DFT results

trigonal Hf2N4Zr3 in P-3m1, neutral Zr vacancy (6-fold site), 36-atom cell, from the pure elements
functional: SOGGA
remark: doubtful: it includes the strain energy of another functional's geometry
formation enthalpy: 3.1 eV

orthorhombic F4KSm(001) slab in Pnma, 7.7 Å film
functional: r²SCAN+SOC
maximum local spin moment: 4.773 Bohr magnetons
largest absolute orbital contribution to an atom's magnetic moment: 0.605 Bohr magnetons

orthorhombic La2LuNbO7 in Ama2
functional: r2SCAN
V/N: 14 Å³/atom

Ti2TaRuAl4 in Pmm2
functional: r²SCAN+SOC
electronic density of states near the Fermi level (within about 0.4 eV): 0.628 states/eV per atom

orthorhombic ordered Ga0.75Al0.25Sb in C2221, substitutional In impurity at the Al site, 1 in 4
functional: PBEsol
computed energy gap between occupied and unoccupied states: 0.190 eV

monoclinic Cu4Ni3(100) slab in C2/m, 10.8 Å film
functional: r2SCAN
mean nearest-neighbour (NN) spacing: 2.376 Å
slab thickness between the outermost nuclei: 9.861 Å
shortest interatomic distance: 2.275 Å

Lu2ZrTiO7 in Imma
functional: MACE-MPA-0 (machine-learned potential)
V/N: 12 Å³/atom

orthorhombic ClMo3Se7Ta in Amm2, close pair
functional: HSE06+D3(BJ)
electronic density of states near the Fermi level (within about 0.4 eV): 0.281 states/eV per atom

Al3GaSe2S2 in Cm
functional: r²SCAN+D3(BJ)
formation energy per atom: -0.8 eV atom⁻¹

orthorhombic Al3As6Ga2In in Pmm2, neutral As self-interstitial, 24-atom cell, from the pure elements
functional: PET-OMat-S+D3(BJ) (machine-learned potential)
formation enthalpy: 2.9 eV

HfPdSi in P21/m, (010) surface, 7.8 Å film
functional: r2SCAN
vacuum work function: 4.4 eV

orthorhombic F6Pb2Sr(001) slab in Immm, 6.2 Å film
functional: PBEsol
electron affinity: 2.2 eV

monoclinic As3In6P2Sb in P2/m, neutral Sb on the P site, 24-atom cell
functional: HSE06
electronic density of states near the Fermi level (within about 0.4 eV): 0.387 states/eV per atom

orthorhombic MgO5Si2(001) slab in Cmcm, 9.6 Å film
functional: HSE12s
computed band-gap energy: 5.5 eV

monoclinic Ni2Pt(010) slab in C2/m, 5.5 Å film
functional: r2SCAN
electronic density of states near the Fermi level (within about 0.2 eV): 1.195 states/eV per atom
spin polarization ratio near the Fermi energy: -71.56 %
maximum local spin moment: 0.982 Bohr magnetons

Y8IrZn2 in C2/m, (110) surface, 9.6 Å film
functional: PBEsol
vacuum work function: 3.1 eV